DFT results

With GGA-PBE, we obtain for ordered Cd$_{0.5}$Hg$_{0.5}$I$_{2}$ (space group C2/m) a m$_{e}$* of 0.45 m_e.
Calculations on cubic perovskite TlGeI$_{3}$ with PET-OMat-S (machine-learned potential) yield a bulk modulus of 21 GPa.
With r²SCAN, we obtain for Sr$_{2}$InTaO$_{6}$ (space group P4/mmm) (remark: doubtful) a harmonic mean of the directional hole effective masses of 0.631 m_e.
Calculations on LaAu2Si2 (space group I4/mmm) with BLYP (remark: doubtful: it includes the strain energy of another functional's geometry) yield a formation energy of -0.49 eV/atom.